Calculated properties

Q: What does DFT (r2SCAN) give for C36 Zn2Ta (P63/mmc, hexagonal)?
A: The volume per atom is 15 Å³ per atom.

Task: estimate the vdW-DF3-opt2 result for Al2Ba3Si3 (R32, rhombohedral).
Answer: formation enthalpy -0.3 eV atom⁻¹

Task: estimate the Boltzmann equation in r2SCAN result for AlGaO3 (P63/mmc, hexagonal) (temperature: 300, grain: 20).
Answer: lattice thermal conductivity (κxx + κyy + κzz)/3 at room temperature (r2SCAN, BTE) 11.86 W/(m K), lattice thermal conductivity along the least conductive direction at room temperature (BTE, r2SCAN) 11.81 W/(m K), ratio of maximum to minimum directional lattice thermal conductivity at room temperature from the Boltzmann transport equation with the r2SCAN functional 1.01, average phonon linewidth-to-frequency ratio at room temperature from the Boltzmann transport equation with r2SCAN 2.19 %, proportion of κL due to wave-like phonon tunnelling at room temperature (Boltzmann equation, r2SCAN) 4.66 % and direction-averaged κL (r2SCAN, 300 K, 20 nm grains) 6.4 W/(m K)

Task: estimate the a learned potential, in random cells that it relaxed and DFT didn't result for LaCa2Na5N2 (P-3m1, trigonal) (pair: Ca La).
Answer: MLIP ordering energy (MLIP-relaxed cells, no DFT relaxation) 8 meV per atom

Q: What does DD-r2SCANH with spin-orbit coupling give for Cs2SiTe3 (C2/m, monoclinic)?
A: The DD-r2SCANH minimum direct gap minus fundamental gap is 0.06 eV.

Q: What does Boltzmann equation in PET-MAD, on a structure that the potential relaxed and DFT didn't give for ordered Cd0.5Zn0.5Sb2 (P21/c, monoclinic) (temperature: 300)?
A: The wave-like tunneling fraction of κL at room temperature from the Boltzmann transport equation with a machine learning potential is 2.22 %, the four-phonon scattering fraction for heat-carrying phonons at room temperature (BTE, MLIP) is 11.5 %, the Λ at κ_cum/κL = 0.5 (MLP-based phonon BTE, 300 K) is 157.7 nm, the lattice contribution to the a-axis thermal conductivity at room temperature (MLFF + BTE) is 4.32 W/(m K), the κph,b (300 K, MLIP + BTE) is 4.06 W/(m K) and the c-axis κ_lat at room temperature from Boltzmann transport with a machine-learned force field is 5.46 W/(m K).

Q: What does DFT (PBEsol) give for a SnPdTi(211) slab (P-4m2, tetragonal) (remark: may be polar)?
A: The E_surf is 1.6 J m⁻².

Q: What does DFT (r2SCAN) give for CdLaPO (P4/nmm, tetragonal)?
A: The formation enthalpy is -2.0 eV atom⁻¹.

Task: estimate the DFT (r2SCAN) result for ZrSc3N4 (Pm-3m, cubic).
Answer: shear modulus G 177 GPa and tensile modulus 423 GPa

Q: What does DFT (r2SCAN) give for C40 niobium digermanide (spin-orbit: if heavy)?
A: The r2SCAN resistivity of a square wire of width 8 nm at room temperature, including any spin-orbit correction is 58.2 uOhm cm.

Q: What does r2SCAN+rVV10 give for an Al2InSb3(01-13) slab (P3m1, trigonal) (remark: may be polar)?
A: The E_surf is 0.7 J m⁻².

Q: What does DFT (r2SCAN) give for Zr3O (P6322, hexagonal)?
A: The magnetic moment is 0.0 μ_B/atom.

Q: What does r2SCAN+rVV10 give for ordered Na0.125Li0.875Mg0.5Cd0.5Bi (I-4m2, tetragonal)?
A: The D_calc is 5.99 g cm⁻³, the formation energy with respect to competing phases is 17 meV per atom and the E_coh per atom is 2.30 eV atom⁻¹.

Task: estimate the r2SCAN, from the optical spectrum result for Bi2Y6O7 (P-4m2, tetragonal).
Answer: ωp,intra 4.12 eV

Q: What does DFT (r2SCAN) give for a SnCuSc(110) slab (F-43m, cubic)?
A: The electron work function is 4.1 eV.

Q: What does r2SCAN+rVV10 give for CuGeAsTe (R3m)?
A: The D_calc is 5.81 g cm⁻³, the formation energy with respect to competing phases is 50 meV per atom, the E_coh per atom is 3.48 eV atom⁻¹ and the density of states at the Fermi level is 0.25 per eV per atom.

Q: What does hybrid DFT (HSE06) give for OsAs2P2 (P21/c, monoclinic)?
A: The calculated Eg (direct) is 1.09 eV.

Task: estimate the DFT (r2SCAN) result for PdAuH (P4/mmm).
Answer: magnetic moment 0.0 μ_B/atom

Q: What does DFT (r2SCAN) give for the (100) surface of GdVO4 (I41/amd)?
A: The E_surf is 0.6 J m⁻².

Experiment gives InP (F-43m) a surface energy of 0.86 J/m² (single crystal, (110) face, indentation bend fracture).
Task: estimate the r2SCAN+rVV10 result for the (10-10) surface of wurtzite InP (P63mc).
Answer: E_surf 0.8 J m⁻²

Task: estimate the DFT (r2SCAN) result for the (310) surface of CuNi2O4 (Fd-3m).
Answer: electron work function 5.7 eV

Q: What does PBEsol, with HSE06's band energies give for WBSe2S (P3m1, trigonal) (carriers: holes)?
A: The ρ_acoustic/ρ_total for holes, to the nearest 5% is 60 % and the HSE06 valence-band density-of-states mass is 0.59 m_e.

Q: What does r2SCAN+rVV10 give for PdCs4 (P4/mcc, tetragonal)?
A: The magnetic moment is 0.1 μ_B/atom.

Task: estimate the rev-vdW-DF2 result for Sb2Te5 (P-3m1, trigonal).
Answer: magnetic moment 0.0 μ_B/atom